DFT results

When tetragonal intermetallic La2Au3Ga4Sn in P-4m2, No. 115 is calculated with r2SCAN, the E_form is -0.72 eV/atom.
When CoNiPt14 in Amm2 is calculated with r2SCAN, the E_form is -0.02 eV/atom.
When tetragonal intermetallic YScPtAu in P4mm, No. 99 is calculated with r2SCAN, the E_form is -1.08 eV/atom.
We ran r2SCAN on rhombohedral intermetallic La2Co3Sn in R-3m, No. 166 and found that its E_form is -0.07 eV/atom.
When monoclinic VSeCl in C2/m, No. 12 is calculated with r2SCAN+rVV10, the E_form is -1.33 eV/atom.
We ran r2SCAN+rVV10 on monoclinic rubidium lanthanum plutonium selenide Rb3LaPu2Se6 in C2/m, No. 12 and found that its E_form is -1.91 eV/atom.
When monoclinic intermetallic MnPt4 in C2/m, No. 12 is calculated with r2SCAN, the E_form is -0.41 eV/atom.
When monoclinic C10H12Cl2N2 in P2_1/c, No. 14 is calculated with r2SCAN+rVV10, the E_form is -0.23 eV/atom.
When orthorhombic intermetallic Zr3NiRh2 in Cmmm, No. 65 is calculated with r2SCAN, the E_form is -0.64 eV/atom.
We ran r2SCAN on trigonal Rb3LaAs2O6 in P-3m1, No. 164 and found that its E_form is -2.18 eV/atom.
We ran r2SCAN on rhombohedral lithium thallium zirconium sulfide LiTl3Zr3S8 in R-3m, No. 166 and found that its E_form is -1.37 eV/atom.
When triclinic C11H13N3O8 in P-1, No. 2 is calculated with r2SCAN+rVV10, the E_form is -0.54 eV/atom.
We ran r2SCAN on hexagonal intermetallic SrHfCu4Al2 in P-6m2, No. 187 and found that its E_form is -0.24 eV/atom.
We ran r2SCAN on LaMn6As4 in P-6m2 and found that its E_form is -0.56 eV/atom.
When SmRu2Si2 in I4/mmm is calculated with r2SCAN, the E_form is -0.97 eV/atom.
We ran r2SCAN on trigonal intermetallic YScNi2Ga2 in P-3m1, No. 164 and found that its E_form is -0.66 eV/atom.
When tetragonal intermetallic WPt3Cu2 in P4/mmm, No. 123 is calculated with r2SCAN, the E_form is -0.23 eV/atom.
We ran r2SCAN+U on NaCrV2O7 in C2 and found that its E_form is -2.38 eV/atom.
When triclinic lanthanum iron platinum oxide La2FePtO6 in P-1, No. 2 is calculated with r2SCAN+U, the E_form is -2.51 eV/atom.
We ran r2SCAN on PuSeF in P21/m and found that its E_form is -2.91 eV/atom.
We ran r2SCAN+U on tetragonal lanthanum tungsten oxide LaW8O24 in I4/mmm, No. 139 and found that its E_form is -2.33 eV/atom.
When tetragonal francium manganese chloride Fr3Mn2Cl7 in I4/mmm, No. 139 is calculated with r2SCAN+U+rVV10, the E_form is -1.99 eV/atom.
When La5PdGa2 in Pbam is calculated with r2SCAN, the E_form is -0.54 eV/atom.
When RbCuPdF5 in Pnma is calculated with r2SCAN+U, the E_form is -2.04 eV/atom.
We ran r2SCAN+rVV10 on orthorhombic Ag2SiTe3 in Imm2, No. 44 and found that its E_form is -0.04 eV/atom.
We ran r2SCAN+rVV10 on AgBiGeTe3 in P21/m and found that its E_form is -0.07 eV/atom.
We ran r2SCAN on cubic intermetallic VCoRhGa in F-43m, No. 216 and found that its E_form is -0.46 eV/atom.
We ran r2SCAN+U+rVV10 on VH2Cl6 in C2 and found that its E_form is -0.93 eV/atom.
We ran r2SCAN on orthorhombic intermetallic BaCu2Al5 in Immm, No. 71 and found that its E_form is -0.30 eV/atom.
When orthorhombic barium lanthanum silver sulfide BaLaAgS3 in Pnma, No. 62 is calculated with r2SCAN+rVV10, the E_form is -1.95 eV/atom.
We ran r2SCAN on tetragonal calcium zirconium arsenide CaZrAs in P4/nmm, No. 129 and found that its E_form is -1.07 eV/atom.
When orthorhombic intermetallic Sr2RhCu3 in Fmmm, No. 69 is calculated with r2SCAN, the E_form is -0.09 eV/atom.